Calculated properties

Task: estimate the PBEsol result for rhombohedral tin germanide (SnGe) (R-3m) (-1.5% biaxial strain in the (0001) plane).
Answer: strain perpendicular to the (0001) plane 0.825 %

Q: What does PBEsol give for trigonal HfSiO4 (P-3m1) (at 1 GPa)?
A: The electron effective mass m* is 0.95 m_e.